Calculated properties

| formula | symmetry | theory | remark | m_e* [mₑ] |
|---|---|---|---|---|
| Ag4TiTeS3 | Cm | DFT-PBEsol | doubtful | 1.06 |
| monoclinic S5SeSn2Zr | Cm, monoclinic | DFT-r2SCAN | - | 0.87 |
| rhombohedral AsBN4Si | R3, rhombohedral | DFT-HSE06 | - | 0.95 |
| monoclinic PRbS2 | Cc, monoclinic | DFT-PBEsol | doubtful | 1.68 |